Calculations on Zr2TaNbGe2 (Immm) with DFT-LDA yield a density of states within about 0.4 eV of the Fermi level of 0.523 states/eV per atom. Calculations on intermetallic Pd5AuAl6 (P2/m, no. 10) with DFT (PBEsol) yield a density of states within about 0.4 eV of the Fermi level of 0.277 states/eV per atom. With DFT (r2SCAN), we obtain for cobalt nickel gold nitride (CoNi2AuN) (P4/mmm, no. 123) a density of states within about 0.4 eV of the Fermi level of 0.701 states/eV per atom, a spin polarisation near the Fermi level of -50.73 % and a largest spin moment on one atom of 1.823 μB. With hybrid DFT (HSE06), we obtain for Ta_La (3-fold site) in LaB2C (R-3m, no. 166) (1 out of 6) a density of states within about 0.4 eV of the Fermi level of 0.179 states/eV per atom. Calculations on skutterudite Ru4YP12 with DFT (PBEsol) yield a density of states within about 0.4 eV of the Fermi level of 0.175 states/eV per atom. With DFT (PBEsol), we obtain for In_Al (next to 6 Al, 2 Cu, 4 Ni and 2 Pt) in intermetallic PtNi2Cu3Al6 (I4mm, no. 107) (16.7% In doping) a density of states within about 0.4 eV of the Fermi level of 0.282 states/eV per atom. Calculations on Pb_Al in aluminum carbide (Al2C) (P63/mmc, no. 194) (1 out of 36) with optB88-vdW yield a density of states within about 0.4 eV of the Fermi level of 0.119 states/eV per atom. Calculations on neutral V_Ca in intermetallic BaCaMgAu2 (I-4m2, no. 119) (supercell size: 25 atoms) with HISS yield a density of states within about 0.4 eV of the Fermi level of 0.485 states/eV per atom. With DFT (r2SCAN), we obtain for Sc3Cu2In (P4/mmm) a density of states within about 0.4 eV of the Fermi level of 0.733 states/eV per atom. With DFT (PBEsol), we obtain for niobium hemicarbide (Nb2C) (P-3m1, no. 164) a density of states within about 0.4 eV of the Fermi level of 0.508 states/eV per atom. Calculations on Ti2NbSi2C5 (P3m1, no. 156) with SG4 yield a density of states within about 0.4 eV of the Fermi level of 0.315 states/eV per atom. With BEEF-vdW, we obtain for intermetallic W11Mo5 (Pm, no. 6) a density of states within about 0.4 eV of the Fermi level of 0.538 states/eV per atom.